DFT results

PET-OMAD-S (machine-learned potential) predicts that a (001) slab of AgCa2N (Cmcm, orthorhombic) (thickness t = 9.8 Å) has a specific surface energy of 0.58 J m-2.